[DFT-HSE06] TiAu5 (Cmmm, orthorhombic): magnetic moment = 0.19 μ_B/atom
[vdW-DF] MnFeZn4 (P4/mmm), -0.8% uniaxial strain along [100]: magnetic moment = 0.89 μ_B/atom
[DFT-PBEsol] EuCo2P2 (I4/mmm, tetragonal): magnetic moment = 1.58 μ_B/atom
[DFT (LDA)] Cd2MnS3 (P63mc, hexagonal) (remark: not the ground state): magnetic moment = 0.83 μ_B/atom
[TM] Fe5Si (Cmmm, orthorhombic): magnetic moment = 1.87 μ_B/atom
[rVV10] MnPd2In (Fm-3m): magnetic moment = 1.05 μ_B/atom
[r²SCAN+D3(BJ)] V2Se3Te (P-6m2): magnetic moment = 0.34 μ_B/atom
[MVS] DyIrSi3 (I4mm, tetragonal), uniaxial strain ε = +1% along [100] (remark: doubtful: the cells may be in different spin or electronic states, so their differences needn't come from the stated change): magnetic moment = 0.95 μ_B/atom
[DFT (LDA)] Sc2ZrTiAg8 (I4/mmm, tetragonal): magnetic moment = 0.05 μ_B/atom
[DFT (LDA)] CdHg2MnS4 (Cm, monoclinic) (remark: not the ground state): magnetic moment = 0.62 μ_B/atom
[DFT-r2SCAN] La3FeRu2Co6 (C2/m, monoclinic): magnetic moment = 0.94 μ_B/atom
[DFT-PBEsol] NdRuAsO (P4/nmm, tetragonal): magnetic moment = 0.76 μ_B/atom